DFT results

Task: estimate the DFT (r2SCAN) result for LaH2F (Fm-3m).
Answer: density 5.96 g/cm³ and cohesive energy 4.17 eV/atom

Q: What does DFT (r2SCAN) give for H2SiO (P2_1/m)?
A: The density is 1.38 g/cm³, the energy above competing phases is 74 meV/atom and the cohesive energy is 4.11 eV/atom.

Task: estimate the r2SCAN+rVV10 result for GaO3H3 (R3c).
Answer: density 3.92 g/cm³ and cohesive energy 4.11 eV/atom
Experimentally, GaO3H3 (Im-3) has a density of 3.84 g/cm³.

Q: What does r2SCAN+rVV10 give for ordered Ba2Mg0.5Hg0.5P2 (Cm)?
A: The density is 4.93 g/cm³ and the cohesive energy is 3.67 eV/atom.